Compound & Space group & Case & lab value & Functional & Result \\
\hline
orthorhombic Fe2 Ni1 O4 & Ima2 & - & Fe2 Ni1 O4 (Fd-3m): Young's modulus 180 GPa; Fe2 Ni1 O4 (trevorite, Fd-3m): shear modulus 71.3 GPa (ultrasonic) & r2SCAN+U & shear modulus of elasticity 74 GPa; elastic modulus (E) 196 GPa \\
ThMn4Sb12 & Im-3 & - & - & r²SCAN & B_0 45 GPa \\
tetragonal H4 N4 O6 Si5 & I-4 & - & - & HSE & computed VBM–CBM gap 5.6 eV \\
triclinic Cr2 In1 Nb3 & P-1 & - & - & r²SCAN & maximum atomic magnetic moment μ_max 2.62 Bohr magnetons; magnetization 0.00 T; magnitude of the spin polarisation of the Fermi-level density of states 0.00 % \\
monoclinic ordered W0.25Mo0.75O2 & C2/m & - & - & r2SCAN+U & formation energy -2.1 eV atom⁻¹ \\
orthorhombic B1 Co1 W1 (112) surface & Pnma & nonmagnetic calculation & - & r²SCAN & surface energy σ 3.5 J m⁻² \\
orthorhombic B1 Li1 O2 & Pna21 & - & - & G0W0@r2SCAN & computed E_g^dir (G0W0+SOC) 11.99 eV; computed E_g,dir − E_g (G0W0+SOC) 0.40 eV \\
monoclinic Mo1 O5 V2 & C2/c & - & - & r2SCAN+U & formation energy -2.3 eV atom⁻¹ \\
tetragonal Hf4 Mn1 Sb2 & I4/mcm & - & - & r2SCAN+DMFT at 600 K with a fixed double counting, paramagnetic & DMFT spectral gap in the paramagnetic state 0.0 eV; effective mass enhancement from dynamical mean-field theory 1.20; DMFT-calculated electronic heat capacity coefficient per f.u. 24.6 mJ/(mol K²); largest unscreened (instantaneous) local moment along one axis within DMFT 2.00 Bohr magnetons; largest PM-state long-lived site magnetic moment along one axis calculated with DMFT 0.45 Bohr magnetons \\
monoclinic Cu1 Hg1 O2 & P21/c & - & - & HSE & computed VBM–CBM gap 2.5 eV \\
trigonal Mn9 Ru1 Sn2 & P-3m1 & - & - & r²SCAN & volume per atom 16 A^3/atom \\
rhombohedral Mo6 S6 Se2 Ti1 & R-3 & - & - & r²SCAN & volume per atom 18 A^3/atom \\
trigonal Ga1 Mn3 V2 & P-3m1 & - & - & r²SCAN & maximum atomic magnetic moment μ_max 3.07 Bohr magnetons; magnetization 0.62 T; magnitude of the spin polarisation of the Fermi-level density of states 0.00 % \\
tetragonal ordered TiCo2Sn0.75Si0.25 & I4/mmm & - & - & r²SCAN & B_0 181 GPa \\
Co3Ga4 & R-3m & - & - & r²SCAN & maximum atomic magnetic moment μ_max 0.70 Bohr magnetons; magnetization 0.00 T; magnitude of the spin polarisation of the Fermi-level density of states 0.00 %; energy of the lowest non-ferromagnetic order relative to the ferromagnetic state -6 meV per magnetic atom \\
tetragonal Mg1 Mn2 Pd2 Ti3 & P4/mmm & - & - & r2SCAN+rVV10 & formation energy -0.4 eV atom⁻¹ \\